Calculations on ZnWSiN4 [Cmcm] with DFT (r2SCAN) yield a mass per unit volume of 7.57 g/cm3, a cohesive energy per atom of 5.20 eV per atom and an electronic density of states at the Fermi level N(E_F) of 0.118 per eV per atom.
With DFT (r2SCAN), we obtain for IrVO4 (iridium vanadium oxide) [I4_1md] a mass per unit volume of 8.27 g/cm3, an energy relative to competing phases of 32 meV atom⁻¹ and a cohesive energy per atom of 5.63 eV per atom.
With r2SCAN+rVV10, we obtain for AlNi4PSe4 [P3m1] a mass per unit volume of 6.12 g/cm3, an energy relative to competing phases of 79 meV atom⁻¹ and a cohesive energy per atom of 4.27 eV per atom.
With r2SCAN+rVV10, we obtain for Ga3CrTe6 (gallium chromium telluride) [P-31m] a mass per unit volume of 5.68 g/cm3, an energy relative to competing phases of 14 meV atom⁻¹ and a cohesive energy per atom of 3.17 eV per atom.
Calculations on Mn3Se5Si [P222_1] with r2SCAN+rVV10 yield a mass per unit volume of 4.37 g/cm3, an energy relative to competing phases of 20 meV atom⁻¹ and a cohesive energy per atom of 3.96 eV per atom.
Calculations on intermetallic Mn8Cu3Ga5 [P4/mmm] with DFT (r2SCAN) yield a mass per unit volume of 7.38 g/cm3, an energy relative to competing phases of 28 meV atom⁻¹, a cohesive energy per atom of 3.40 eV per atom and an electronic density of states at the Fermi level N(E_F) of 0.28 per eV per atom.
With DFT (r2SCAN), we obtain for ZnAuF3 (zinc gold fluoride) [P31m] a mass per unit volume of 7.79 g/cm3, an energy relative to competing phases of 75 meV atom⁻¹ and a cohesive energy per atom of 3.31 eV per atom.
Calculations on intermetallic BaLa5Ga3 [Pnma] with DFT (r2SCAN) yield a mass per unit volume of 6.29 g/cm3, an energy relative to competing phases of 57 meV atom⁻¹, a cohesive energy per atom of 3.79 eV per atom and an electronic density of states at the Fermi level N(E_F) of 0.83 per eV per atom.
Calculations on Sm2CrNiSi4 (samarium chromium nickel silicide) [Pmmn] with DFT (r2SCAN) yield a mass per unit volume of 6.22 g/cm3, an energy relative to competing phases of 2 meV atom⁻¹ and an electronic density of states at the Fermi level N(E_F) of 0.24 per eV per atom.
With DFT (r2SCAN), we obtain for Ga2GeMgN4 [I-42m] a mass per unit volume of 5.27 g/cm3, an energy relative to competing phases of 24 meV atom⁻¹ and a cohesive energy per atom of 4.47 eV per atom.
With r2SCAN+rVV10, we obtain for B4CN4 [R-3c] a mass per unit volume of 2.31 g/cm3, an energy relative to competing phases of 60 meV atom⁻¹ and a cohesive energy per atom of 6.96 eV per atom.
Calculations on HfNiAs2 (hafnium nickel arsenide) [R-3m] with r2SCAN+rVV10 yield a mass per unit volume of 9.63 g/cm3, an energy relative to competing phases of 47 meV atom⁻¹, a cohesive energy per atom of 5.15 eV per atom and an electronic density of states at the Fermi level N(E_F) of 0.38 per eV per atom.
With DFT (r2SCAN), we obtain for TiMn [Pm-3m] a mass per unit volume of 6.14 g/cm3, an energy relative to competing phases of -21 meV atom⁻¹, a cohesive energy per atom of 4.08 eV per atom and an electronic density of states at the Fermi level N(E_F) of 0.87 per eV per atom.
With DFT (r2SCAN), we obtain for Au3HSe2O8 [C2/m] a mass per unit volume of 6.12 g/cm3, an energy relative to competing phases of 40 meV atom⁻¹ and a cohesive energy per atom of 3.34 eV per atom.
With DFT (r2SCAN), we obtain for TiGa3Si2 (titanium gallium silicide) [P6/mmm] a mass per unit volume of 5.57 g/cm3, an energy relative to competing phases of 256 meV atom⁻¹, a cohesive energy per atom of 3.77 eV per atom and an electronic density of states at the Fermi level N(E_F) of 0.33 per eV per atom.
With DFT (r2SCAN), we obtain for tellurium dioxide (TeO2) [P4_2/mnm] a mass per unit volume of 6.10 g/cm3, a cohesive energy per atom of 3.37 eV per atom and an electronic density of states at the Fermi level N(E_F) of 0.026 per eV per atom. When TeO2 (P41212) is measured, the density is 5.9 g/cm³ and the cohesive energy is 3.57 eV per atom (heats of formation).
With DFT (r2SCAN), we obtain for Zn3Ti2N4 [P21/c] a mass per unit volume of 5.31 g/cm3, an energy relative to competing phases of 48 meV atom⁻¹, a cohesive energy per atom of 4.56 eV per atom and an electronic density of states at the Fermi level N(E_F) of 0.03 per eV per atom.
Calculations on intermetallic YMgCo4 [F-43m] with DFT (r2SCAN) yield a mass per unit volume of 6.70 g/cm3, an energy relative to competing phases of 24 meV atom⁻¹, a cohesive energy per atom of 4.19 eV per atom and an electronic density of states at the Fermi level N(E_F) of 1.08 per eV per atom.
Calculations on In2WO3 (indium tungsten oxide) [P1] with DFT (r2SCAN) yield a mass per unit volume of 7.17 g/cm3, a cohesive energy per atom of 5.07 eV per atom and an electronic density of states at the Fermi level N(E_F) of 0.29 per eV per atom.
With r2SCAN+rVV10, we obtain for LaRuF7 (lanthanum ruthenium fluoride) [P-1] a mass per unit volume of 5.02 g/cm3, an energy relative to competing phases of 8 meV atom⁻¹ and a cohesive energy per atom of 5.00 eV per atom.
With DFT (r2SCAN), we obtain for YSc2Ge (yttrium scandium germanide) [I4/mcm] a mass per unit volume of 4.46 g/cm3, an energy relative to competing phases of 265 meV atom⁻¹, a cohesive energy per atom of 4.39 eV per atom and an electronic density of states at the Fermi level N(E_F) of 0.98 per eV per atom.
With r2SCAN+rVV10, we obtain for TaNi2Te2 (tantalum nickel telluride) [Pnma] a mass per unit volume of 9.30 g/cm3, an energy relative to competing phases of 3 meV atom⁻¹, a cohesive energy per atom of 5.02 eV per atom and an electronic density of states at the Fermi level N(E_F) of 0.46 per eV per atom.
With DFT (r2SCAN), we obtain for intermetallic LaAg3Zn5 [P4/mmm] (treated as non-magnetic) a mass per unit volume of 7.94 g/cm3, a cohesive energy per atom of 2.37 eV per atom and an electronic density of states at the Fermi level N(E_F) of 0.357 per eV per atom.
With DFT (r2SCAN), we obtain for ZnGaAlO4 [P4122] a mass per unit volume of 5.47 g/cm3, an energy relative to competing phases of 44 meV atom⁻¹ and a cohesive energy per atom of 5.16 eV per atom.
Calculations on Na3FeN2 [Ia-3] with DFT (r2SCAN) yield a mass per unit volume of 3.34 g/cm3, an energy relative to competing phases of 173 meV atom⁻¹ and a cohesive energy per atom of 2.88 eV per atom.
Calculations on MgTaN2 (magnesium tantalum nitride) [Cmcm] with DFT (r2SCAN) yield a mass per unit volume of 9.49 g/cm3, an energy relative to competing phases of 4 meV atom⁻¹, a cohesive energy per atom of 6.17 eV per atom and an electronic density of states at the Fermi level N(E_F) of 0.05 per eV per atom.
With r2SCAN+U+rVV10, we obtain for CrTiF8 (chromium titanium fluoride) [P-1] a mass per unit volume of 3.37 g/cm3 and an energy relative to competing phases of 7 meV atom⁻¹.
With DFT (r2SCAN), we obtain for AlGe2N3 [Pnma] a mass per unit volume of 4.74 g/cm3, an energy relative to competing phases of 191 meV atom⁻¹ and a cohesive energy per atom of 4.73 eV per atom.
Calculations on InGa5N4 [Cm] with DFT (r2SCAN) yield a mass per unit volume of 6.24 g/cm3, an energy relative to competing phases of 396 meV atom⁻¹ and a cohesive energy per atom of 3.70 eV per atom.
Calculations on As2Ba3O5Sc2Zn2 [I4/mmm] with DFT (r2SCAN) yield a mass per unit volume of 5.74 g/cm3 and a cohesive energy per atom of 5.20 eV per atom.
Calculations on MoNi4P (molybdenum nickel phosphide) [P4/nmm] with DFT (r2SCAN) yield a mass per unit volume of 8.52 g/cm3, an energy relative to competing phases of 147 meV atom⁻¹, a cohesive energy per atom of 4.77 eV per atom and an electronic density of states at the Fermi level N(E_F) of 1.12 per eV per atom.
With DFT (r2SCAN), we obtain for intermetallic VCu2Zn [P4/nmm] a mass per unit volume of 8.04 g/cm3, an energy relative to competing phases of 21 meV atom⁻¹, a cohesive energy per atom of 3.53 eV per atom and an electronic density of states at the Fermi level N(E_F) of 0.42 per eV per atom.